Computed values

La2ScRh4P3 (#115), point defect As_P (8-fold site), 1 in every 12 substituted by DFT (PBEsol) => electronic density of states near the Fermi level (within about 0.4 eV) 0.578 states/eV per atom
Hf2Fe3Sn (#194), (10-10)-oriented surface, 8.8 Å thick layer by DFT (PBEsol) => electronic density of states near the Fermi level (within about 0.2 eV) 0.847 states/eV per atom, electron spin polarization in an energy window around E_F -21.45 %, largest on-site spin moment 2.340 μ_B
Ca3Ag3As2Sb (#189), (10-10)-oriented surface, 12.5 Å thick layer by vdW-DF2 (remark: doubtful: it includes the strain energy of another functional's geometry) => surface formation energy 0.79 J/m^2
GaAl3P2As2 (R3m), neutral Ga vacancy, 32-atom cell by SOGGA (remark: doubtful: the moment doesn't fit the electron count, so bands are partly filled on this k-mesh) => cell spin magnetic moment 0.618 μ_B, largest on-site spin moment 0.128 μ_B
In2Ga2S3Te (P3m1), I substituting for S (site 1 of 3), 1 in 12 by HSE06+D3(BJ) (remark: doubtful: it includes the strain energy of another functional's geometry) => substitution energy 1.52 eV
Hf2S (#194), point defect Sb_Hf, 1 in every 16 substituted by r2SCAN meta-GGA => substitution energy 1.67 eV
TaWNi12Ga2 (#139) by SevenNet-0 (machine-learned potential) => ΔH_f -0.30 eV atom⁻¹
Sn4SiCGe4 (P1) by r2SCAN meta-GGA => calculated density 5.591 g/cm3, average nearest-neighbor distance 2.307 angstrom, a 5.786 angstrom, b-axis lattice constant 6.989 angstrom, c-axis length 7.067 angstrom, mean nearest-neighbour distance of Si 1.900 angstrom
SrMg3La2 (#123), (1 0 1)-oriented surface, 15.1 Å thick layer by r2SCAN meta-GGA => surface formation energy 0.83 J/m^2
HfZr2SnS8 (P3m1), Sb substituting for S (site 1 of 8), 1 in 24 by PBE0 (remark: doubtful) => calculated largest energy gap near the Fermi level 0.308 eV, cell spin magnetic moment 0.000 μ_B, largest on-site spin moment 0.000 μ_B
TiRh2Sn (#139), (1 0 0)-oriented surface, 8.2 Å thick layer by HSE06 hybrid DFT => electronic density of states near the Fermi level (within about 0.2 eV) 0.497 states/eV per atom
Sr2LaInTe4 (#10), point defect Se_Te (next to 2 In, 1 La and 3 Sr), 1 in every 16 substituted by r2SCAN meta-GGA => a 7.984 angstrom, b-axis lattice constant 4.709 angstrom, c-axis length 8.288 angstrom, average bond length at the dopant site (6 nearest neighbors) 3.239 angstrom, change in average atomic volume -0.980 %
Sr2IrCdIn (#8) by r²SCAN+SOC => electronic density of states near the Fermi level (within about 0.4 eV) 0.606 states/eV per atom
SrRu2P2 (#139), point defect Ir_Ru, 1 in every 10 substituted by r²SCAN+rVV10 => electronic density of states near the Fermi level (within about 0.4 eV) 0.311 states/eV per atom
Sc3Ir2Sn (P4/mmm), (110) surface, 8.8 Å film by r²SCAN+D3(BJ)-ATM => electronic density of states near the Fermi level (within about 0.2 eV) 0.605 states/eV per atom
ThCr2Si2-type LaCo2P2 (I4/mmm), (101) surface, 7.1 Å film by DFT-LDA => electronic density of states near the Fermi level (within about 0.2 eV) 0.613 states/eV per atom, largest on-site spin moment 0.000 μ_B
NiBiAsO5 (#2) by PBEsol+DMFT => largest persistent d-electron local moment in the paramagnet 1.877 μ_B, maximum equal-time d-shell moment 1.912 μ_B
CaWO4 (P2/c), Sr substituting for Ca, 1 in 4 by r2SCAN meta-GGA => a 5.216 angstrom, b-axis lattice constant 5.744 angstrom, c-axis length 5.236 angstrom, average bond length at the dopant site (6 nearest neighbors) 2.473 angstrom, change in average atomic volume 2.427 %
Hf4CuGa (#124), (1 0 1)-oriented surface, 8.1 Å thick layer by optB88-vdW (remark: doubtful: it includes the strain energy of another functional's geometry) => surface formation energy 1.92 J/m^2
MnCo (#51), (1 0 0)-oriented surface, 5.8 Å thick layer by PBEsol+DMFT => largest persistent d-electron local moment in the paramagnet 2.176 μ_B, maximum equal-time d-shell moment 2.875 μ_B
GeAs2Te4 (#12) by r²SCAN+rVV10 => a 7.101 angstrom, b-axis lattice constant 4.091 angstrom, c-axis length 13.58 angstrom, calculated density 6.260 g/cm3, average nearest-neighbor distance 2.874 angstrom, Ge–neighbour distance averaged over the 6 closest atoms 2.936 angstrom; vs measured: GeAs2Te4 (trigonal, R-3m): density = 6.26 g/cm³ (X-ray density)
ZrTaC2 (#129), (1 0 0)-oriented surface, 8.0 Å thick layer by MS1 => electronic density of states near the Fermi level (within about 0.2 eV) 0.295 states/eV per atom
HfZrH4S4 (#12) by DFT-LDA => ΔH_f -1.14 eV atom⁻¹
CoPtCu4 (#164), (10-10)-oriented surface, 13.5 Å thick layer by DFT (PBEsol) => electronic density of states near the Fermi level (within about 0.2 eV) 0.634 states/eV per atom, electron spin polarization in an energy window around E_F -40.80 %, largest on-site spin moment 1.643 μ_B